Sc$_{2}$CF$_{2}$ (P-3m1)
functional: r2SCAN meta-GGA
calculated smallest valence-to-conduction band separation at the same k-point: 1.71 eV